Computed values

| crystal | symmetry | system | method | result |
|---|---|---|---|---|
| B2Cl3I3 | P-6 | - | GLLB-SC | theoretical energy gap 4.59 eV |
| Ni4Pd3In3 | P2/m | on the lattice of Ni4Cu3In3 | r2SCAN | K0 179 GPa |